According to DFT (PBEsol), the (101) facet of CoCu₂Br₄ (I4̄2m, #121) (14.8 Å film) has a net moment of 0.43 μB/atom.